Zn at the Σ13 (431)[-111] symmetric tilt grain boundary in bcc Mo, substituting for Mo, 0.99 solute atoms per nm² by DFT (r2SCAN) -> shortest Zn-Mo distance 2.52 Å, Bader charge of the Zn solute -0.40 e, expansion normal to the boundary, relative to the clean one -0.03 Å